crystal & space group & case & theory & remark & formation energy [eV] \\
\hline
Sb$_8$Te$_3$ & C2/m & N$_{\mathrm{i}}^{×}$, supercell size: 33 atoms, chemical potential limit: Sb-rich & DFT (LDA) & doubtful: it includes the strain energy of another functional's geometry & 1.80 \\
Mg$_5$Pt$_3$ intermetallic & P-1 & V$_{\mathrm{Mg}}^{×}$ (site 3 of 3), supercell size: 32 atoms, chemical potential limit: Pt-rich & DFT (r2SCAN) & doubtful: it includes the strain energy of another functional's geometry & 0.88 \\
Ti$_3$Ru$_2$Cu intermetallic & P4/mmm & Cu$_{\mathrm{Ti}}^{×}$ (next to 8 Ru), 24-atom cell, chemical potentials of the pure elements & hybrid DFT (HSE06) & doubtful: it includes the strain energy of another functional's geometry & 2.10 \\
Ru2CoNi3Al6 & P3m1 & neutral Al-on-Ru antisite (next to 8 Al, 3 Ni and 3 Ru), 48-atom cell, from the pure elements & OFR2 & doubtful: it includes the strain energy of another functional's geometry & 0.89 \\
Sr2Zn3SnGe4 & P-4m2 & neutral Ge-on-Zn antisite (5-fold site), 30-atom cell, from the pure elements & GAM & doubtful: it includes the strain energy of another functional's geometry & 0.64 \\
TaW & P-1 & neutral W vacancy (site 3 of 4), 32-atom cell, W-rich & SG4 & doubtful: it includes the strain energy of another functional's geometry & 4.12 \\
WMoPt2 & P4/mmm & neutral Mo vacancy, 32-atom cell, from the pure elements & MACE-MPA-0 (machine-learned potential) & - & 1.62 \\
ScHfIrRh & F-43m & neutral Hf-on-Rh antisite, 32-atom cell, from the pure elements & hybrid DFT (HSE06) & doubtful: it includes the strain energy of another functional's geometry & 3.81 \\
ordered Hf$_{0.5}$Zr$_{0.5}$Ge & R-3m & V$_{\mathrm{Ge}}^{×}$, 52-atom cell, chemical potentials of the pure elements & PET-MAD-S 1.6 (machine-learned potential) & - & 2.23 \\
La$_2$Ir$_3$CuAl$_4$ intermetallic & C222 & Cu$_{\mathrm{La}}^{×}$, 30-atom cell, chemical potentials of the pure elements & hybrid DFT (HSE06) & doubtful: it includes the strain energy of another functional's geometry & 3.34 \\
Ta$_4$Mn$_5$Al intermetallic & P4/mmm & V$_{\mathrm{Al}}^{×}$, 40-atom cell, chemical potentials of the pure elements & DFT-PBEsol & - & 3.72 \\
calcium antimonide (CaSb$_3$) & C2/m & V$_{\mathrm{Sb}}^{×}$ (5-fold site), supercell size: 32 atoms, chemical potential limit: Sb-rich & rMS-RPBEl & doubtful: it includes the strain energy of another functional's geometry & 0.74 \\
Ta3Ru2Al & P4/mmm & neutral Ta vacancy (next to 4 Al, 4 Ru and 4 Ta), 24-atom cell, from the pure elements & DFT (r2SCAN) & - & 2.23 \\
MoPd4 & I4/m & neutral H interstitial, 30-atom cell, Pd-rich & BEEF-vdW & doubtful: it includes the strain energy of another functional's geometry & 0.46 \\
mercury bromide (HgBr$_2$) & P-3m1 & Cu$_{\mathrm{i}}^{×}$, supercell size: 27 atoms, chemical potential limit: Br-rich & HSE06+D3(BJ) & doubtful: it includes the strain energy of another functional's geometry & 1.03 \\
Al$_6$P$_2$As$_3$Sb & P3m1 & P$_{\mathrm{Sb}}^{×}$, 48-atom cell, chemical potentials of the pure elements & hybrid DFT (HSE06) & doubtful: it includes the strain energy of another functional's geometry & -1.20 \\
strontium platinum gallium germanide (SrPt$_2$GaGe) & P4/nmm & Ga$_{\mathrm{i}}^{×}$, 30-atom cell, chemical potentials of the pure elements & hybrid DFT (HSE06) & doubtful: it includes the strain energy of another functional's geometry & 1.10 \\
niobium molybdenum silicide (Nb$_2$MoSi$_2$) & P4/mbm & Nb$_{\mathrm{Mo}}^{×}$, 30-atom cell, chemical potentials of the pure elements & hybrid DFT (HSE06) & doubtful: it includes the strain energy of another functional's geometry & -0.65 \\
ZrRuSi & Cc & neutral Ru-on-Zr antisite (11-fold site), 36-atom cell, from the pure elements & PET-OMat-S (machine-learned potential) & - & 2.22 \\
ZrNbGa intermetallic & P4/nmm & Nb$_{\mathrm{Zr}}^{×}$, 24-atom cell, chemical potentials of the pure elements & PET-OMAD-S (machine-learned potential) & - & 0.70 \\
ordered In$_{0.75}$Al$_{0.25}$As & R3m & V$_{\mathrm{As}}^{×}$ (site 6 of 8), 48-atom cell, chemical potentials of the pure elements & hybrid DFT (HSE06) & doubtful & 2.99 \\
ordered SnPtS$_{0.5}$Se$_{3.5}$ & P1 & V$_{\mathrm{Pt}}^{×}$ (next to 6 Se), 36-atom cell, chemical potentials of the pure elements & TPSS & doubtful: it includes the strain energy of another functional's geometry & 2.69 \\
GeSiC3 & Cm & neutral Ge vacancy (site 2 of 2), 50-atom cell, from the pure elements & TM & doubtful: it includes the strain energy of another functional's geometry & 0.92 \\
B$_3$N$_2$As & P3m1 & B$_{\mathrm{As}}^{×}$ (site 2 of 2), 48-atom cell, chemical potentials of the pure elements & DFT-PBEsol & doubtful & -3.37 \\
NaAg$_2$SbBr$_6$ & R3 & Na$_{\mathrm{Ag}}^{×}$ (site 2 of 2), 30-atom cell, chemical potentials of the pure elements & vdW-DF3-opt2 & doubtful: it includes the strain energy of another functional's geometry & -2.62 \\
lutetium aluminum oxide (Lu$_3$AlO$_6$) & R-3 & Lu$_{\mathrm{i}}^{×}$, 40-atom cell, chemical potentials of the pure elements & SOGGA & doubtful: it includes the strain energy of another functional's geometry & 4.85 \\
ordered Cd$_{0.5}$Hg$_{0.5}$S$_{0.25}$Te$_{0.75}$ & Pmm2 & Cu$_{\mathrm{i}}^{×}$, 32-atom cell, chemical potentials of the pure elements & hybrid DFT (HSE06) & doubtful: it includes the strain energy of another functional's geometry & 1.40 \\
NaPSe$_3$ & P-1 & V$_{\mathrm{Se}}^{×}$ (site 2 of 3), 30-atom cell, chemical potentials of the pure elements & PET-OMAD-S (machine-learned potential) & - & 0.71 \\
CaNi$_5$Al$_7$ intermetallic & Imm2 & V$_{\mathrm{Ni}}^{×}$ (next to 6 Al and 4 Ni), 26-atom cell, chemical potentials of the pure elements & DFT (r2SCAN) & - & 2.02 \\
ordered Sc$_7$Hf$_{0.5}$Ti$_{0.5}$ & Amm2 & Hf$_{\mathrm{i}}^{×}$, 32-atom cell, chemical potentials of the pure elements & DFT-PBEsol & - & 1.93 \\
Cu$_4$MnSi$_2$S$_7$ & P1 & V$_{\mathrm{S}}^{×}$ (site 4 of 4), 28-atom cell, chemical potentials of the pure elements & PET-OMat-S (machine-learned potential) & - & 2.47 \\
TiTaRuCo$_5$ intermetallic & Pmm2 & V$_{\mathrm{Co}}^{×}$ (site 5 of 5), 32-atom cell, chemical potentials of the pure elements & DFT (r2SCAN) & doubtful: the cells may be in different spin or electronic states, so their differences needn't come from the stated change & -0.06 \\